Simulation summary

adsorbate-free Mo(110), N atom (bonded to C and N, and to 2 Mo of the surface) of intact adsorbed benzotriazole, surface concentration Γ = 0.89 nm⁻²; PBEsol ΔSCF on r2SCAN+rVV10 geometries (remark: not checked against measurements); core-level N 1s binding-energy shift (relative to N bonded to N and C in gaseous benzotriazole, after adding the adsorbate-free surface's work function): -0.90 eV